According to r²SCAN, Ba2PtZn2 (space group C2/m) has a free-carrier plasma energy without interband screening of 2.79 eV, a smallest principal Drude plasma energy ħω_p of 2.48 eV, a lowest plasmon energy of 8.64 eV, a plasmonic quality factor −ε_1/ε_2 at 633 nm of 0.57, a total solar absorptance of an opaque surface of 42 % and a VLT (10 nm film) of 42 %.
At the r²SCAN level, Sr2WN3 (space group P-1) shows an electron band mass of 0.78 m₀.
According to r2SCAN+rVV10, monoclinic ordered Sr3Sb0.5P1.5 (space group #11) has a bulk-to-shear modulus ratio of 1.92, a speed of sound (longitudinal) of 4.20 km s⁻¹, a speed of sound (transverse waves) of 2.33 km s⁻¹, a Debye velocity of 2.59 km s⁻¹, a characteristic Debye temperature Θ of 238 K and a κ_min of 0.47 W/m-K.
At the r²SCAN level, Na3Ce2NpN6 (space group C2/m) shows an E(VB) − E(VB−1) of 0.11 eV.
According to r²SCAN, tetragonal Hf2ZrNi2 (space group #127) has an average QTAIM charge of Hf of 1.26 e, an average QTAIM charge of Zr of 0.78 e and an average QTAIM charge of Ni of -1.65 e.
According to r2SCAN+rVV10, monoclinic Ca3Th2PuP6 (space group #12) has an electron effective mass along a of 2.8 m₀, an effective mass of electrons along the crystallographic b axis of 6.4 m₀ and a conduction-band effective mass normal to the (001) plane of 29 m₀.
According to r²SCAN, cubic Re2Co21B6 (space group #225) has a K_0 of 265 GPa.
At the r2SCAN+U level, rhombohedral CeFe3(BO3)4 (space group #155) shows a bulk-to-shear modulus ratio of 3.10, a speed of sound (longitudinal) of 7.56 km s⁻¹, a speed of sound (transverse waves) of 3.59 km s⁻¹, a Debye velocity of 4.04 km s⁻¹, a characteristic Debye temperature Θ of 554 K and a κ_min of 1.7 W/m-K.